Calculations on Sr3HgHf2Zr2O12 (P1) (element: Hg) with r2SCAN, harmonic yield a 1D u_rms(Hg) at 298 K (r2SCAN) of 0.125 Å.